Calculated properties

gaseous SiH2(OiPr), name: dihydrido(isopropoxo)silicon; ωB97X-D3(BJ); ZPE 3.125 eV